{"compound": "rhombohedral As14 Be1 Te20", "space_group": "R-3", "method": "SCAN+rVV10", "calculated largest eigenvalue gap in the neighborhood of the Fermi level [eV]": 0.325, "calculated HOMO-LUMO energy gap ΔE_HL [eV]": 0.000}
{"compound": "tetragonal Ag1 Al4 Cu15", "space_group": "P4/mmm", "method": "MS-B86bl", "density of states N(E) averaged over approximately E_F ± 0.4 eV [states/eV per atom]": 0.308}
{"compound": "tetragonal ordered TaW0.8Mo0.2 (110) surface", "space_group": "P4/mmm", "system": "thickness t = 9.1 Å", "method": "HSE06", "WF [eV]": 4.90}
{"compound": "ZrSi2C3", "space_group": "Pmm2", "system": "neutral C vacancy (site 4 of 4), 48-atom cell, from the pure elements", "method": "rMS-RPBEl", "remark": "doubtful: it includes the strain energy of another functional's geometry", "formation enthalpy [eV]": 3.45}
{"compound": "triclinic Co1 Ru3 Si4 Zr4", "space_group": "P-1", "method": "r2SCAN+rVV10", "heat of formation [eV atom⁻¹]": -0.89}
{"compound": "D019 WIr3", "system": "yttrium-on-tungsten substitution (YW), doped with 25% yttrium", "method": "vdW-DF-cx", "density of states N(E) averaged over approximately E_F ± 0.4 eV [states/eV per atom]": 0.470}
{"compound": "hexagonal B1 Hf3 Ni2 Rh3", "space_group": "P-62m", "system": "neutral antisite rhodium on the hafnium sublattice (RhHf), simulation box of 27 atoms", "method": "PBEsol", "density of states N(E) averaged over approximately E_F ± 0.4 eV [states/eV per atom]": 0.472}
{"compound": "Fe2Ir", "space_group": "C2/m", "system": "(110) surface, 5.3 Å film", "method": "r²SCAN", "γ_surf [J/m²]": 2.75}
{"compound": "Mg2CdZnTe4", "space_group": "R3m", "system": "(11-20) surface, 9.0 Å film", "method": "HSE06", "ionisation energy [eV]": 6.06}
{"compound": "Sr2ZnSb2", "space_group": "Cmc21", "system": "Ga substituting for Zn, 1 in 6", "method": "BEEF-vdW", "calculated largest eigenvalue gap in the neighborhood of the Fermi level [eV]": 0.259, "calculated HOMO-LUMO energy gap ΔE_HL [eV]": 0.000}
{"compound": "monoclinic ordered HgSe0.25S0.75", "space_group": "Pm", "method": "r2SCAN+D3(BJ)", "ρ [g/cm^3]": 7.973, "average distance from each atom to its closest neighbor [Å]": 2.393, "length of lattice vector a [Å]": 4.321, "b lattice parameter [Å]": 6.460, "lattice constant c [Å]": 7.294, "conventional unit-cell parameter β [degrees]": 90.02}
{"compound": "cubic Rh2 Sc1 Zr1", "space_group": "Fm-3m", "method": "r²SCAN", "length of lattice vector a [Å]": 6.498}
{"compound": "orthorhombic Al1 Ga4 In2 Sb7", "space_group": "Imm2", "system": "neutral antisite indium on the antimony sublattice (InSb) (next to 1 Al and 3 Ga), simulation box of 28 atoms", "method": "r2SCAN+D4", "remark": "doubtful", "net μ_spin per cell [μB]": 0.222, "largest atomic spin magnetic moment [μB]": 0.032}
{"compound": "CoPtSe4", "space_group": "P2/m", "method": "LDA", "density of states N(E) averaged over approximately E_F ± 0.2 eV [states/eV per atom]": 0.331}
{"compound": "orthorhombic Co6 Hf2 Si6 Zr1", "space_group": "Fmmm", "system": "bismuth-on-silicon substitution (BiSi) (site 2 of 2), 1 out of 18", "method": "PBEsol", "remark": "doubtful: two programs disagree under PBEsol", "ΔE_sub [eV]": 4.14}
{"compound": "orthorhombic Co1 Ni12 Pd1 Pt2", "space_group": "Fmm2", "method": "PBEsol", "density of states N(E) averaged over approximately E_F ± 0.4 eV [states/eV per atom]": 1.524, "spin polarisation in the vicinity of the Fermi level [%]": -63.77, "largest atomic spin magnetic moment [μB]": 1.884, "mixing energy relative to PtCoNi6 and PtPdNi6 in the Pmm2 structure [meV per atom]": -3.153}
{"compound": "tetragonal Al3 Ru2 Zn1 (101) surface", "space_group": "P4/mmm", "system": "thickness t = 11.7 Å", "method": "r²SCAN", "WF [eV]": 3.89}
{"compound": "orthorhombic Au1 Mg2 Sr1 (110) surface", "space_group": "Cmcm", "system": "thickness t = 4.1 Å", "method": "r²SCAN", "average distance from each atom to its closest neighbor [Å]": 2.751, "z_max − z_min of the slab's atomic positions [Å]": 2.793, "closest atom–atom distance [Å]": 2.651}
{"compound": "tetragonal C4 O4 Pb1", "space_group": "I4_1/amd", "system": "neutral vacant carbon site (VC) (3-fold site), simulation box of 36 atoms", "method": "rev-vdW-DF2", "net μ_spin per cell [μB]": 2, "largest atomic spin magnetic moment [μB]": 0.756}
{"compound": "Ta4Nb2C3", "space_group": "P31m", "method": "r2SCAN+SOC", "density of states N(E) averaged over approximately E_F ± 0.4 eV [states/eV per atom]": 0.252}
{"compound": "tetragonal As1 Mg1 Pt5", "space_group": "P4/mmm", "method": "MS0", "density of states N(E) averaged over approximately E_F ± 0.4 eV [states/eV per atom]": 0.398}
{"compound": "monoclinic Al1 Ga1 Ge2 Se2", "space_group": "P2/m", "method": "PBEsol+D3(BJ)", "m_h* (harmonic average over directions) [m₀]": 0.171}
{"compound": "Rh2AgSi", "space_group": "P4/mmm", "system": "(110) surface, 6.1 Å film", "method": "r²SCAN", "density of states N(E) averaged over approximately E_F ± 0.2 eV [states/eV per atom]": 0.682}
{"compound": "monoclinic S4 Tl4 Zr1", "space_group": "C2/m", "system": "oxygen-on-sulfur substitution (OS) (2-fold site), 1 out of 12", "method": "r2SCAN+rVV10", "calculated largest eigenvalue gap in the neighborhood of the Fermi level [eV]": 1.479, "calculated HOMO-LUMO energy gap ΔE_HL [eV]": 1.479}
{"compound": "tetragonal Co4 Rh3", "space_group": "I4/mmm", "method": "PBEsol", "length of lattice vector a [Å]": 2.604, "lattice constant c [Å]": 24.55}
{"compound": "orthorhombic Ag14 Ga1 Ge1", "space_group": "Amm2", "system": "neutral vacant silver site (VAg) (site 7 of 7), 32-atom cell, μ_i = μ_i(pure element)", "method": "r²SCAN", "formation enthalpy [eV]": 0.73}
{"compound": "monoclinic O5 Sn1 W1", "space_group": "C2", "system": "indium-on-tin substitution (InSn), 1 out of 4", "method": "PBEsol", "net μ_spin per cell [μB]": 0.933, "largest atomic spin magnetic moment [μB]": 0.380}
{"compound": "orthorhombic As2 In3 Sb1 (110) surface", "space_group": "Cmc2_1", "system": "thickness t = 13.0 Å", "method": "HSE06", "calculated lowest direct band-gap energy E_dir [eV]": 1.215}
{"compound": "B2 RuAl", "space_group": "Pm-3m", "system": "Y substituting for Ru, 1 in 16", "method": "OFR2", "density of states N(E) averaged over approximately E_F ± 0.4 eV [states/eV per atom]": 0.753}
{"compound": "rhombohedral Ag2 Sr1 Zn1", "space_group": "R3m", "method": "r²SCAN", "density of states N(E) averaged over approximately E_F ± 0.4 eV [states/eV per atom]": 0.410}
{"compound": "monoclinic Ge1 Hf1 O4", "space_group": "C2/c", "system": "sodium-on-hafnium substitution (NaHf), 1 out of 4", "method": "PBEsol", "remark": "doubtful: it relaxed to a cell whose proportions differ from the given one's by over 8%", "net μ_spin per cell [μB]": 3, "largest atomic spin magnetic moment [μB]": 0.458}
{"compound": "1T-TiS2", "space_group": "P-3m1", "system": "Sb substituting for S, 1 in 18", "method": "r2SCAN+D3(BJ)", "length of lattice vector a [Å]": 3.407, "lattice constant c [Å]": 5.700, "doped-site bond distance d_avg, averaged over the 3 nearest neighbours [Å]": 2.839, "per-atom volume change ΔV/V_0 [%]": 0.298}